Calculated properties

According to PET-MAD-S 1.6 (machine-learned potential), a nanosheet of Ta3Te5S has a formation energy of -0.53 eV per atom.